DFT results

baddeleyite-type HfO2, defect pair of a Nb-for-Hf substitution and a S-for-O substitution (NbHf–SO), charge -1, spin 1, on the O site with 3 Hf at a mean 2.08 Å, about C1 symmetry, nucleus: Hf with 7 O at 2.05 to 2.26 Å, 3.31 Å from the atom with the most spin; DFT-HSE06 (remark: hardly checked against measurements for such a metal; the isotropic part lacks core polarization); ¹⁷⁷Hf principal hyperfine coupling constant (smallest in magnitude) 4.56 MHz; ¹⁷⁷Hf principal hyperfine coupling constant (middle by magnitude) 4.88 MHz; ¹⁷⁷Hf A-tensor eigenvalue of largest magnitude 4.92 MHz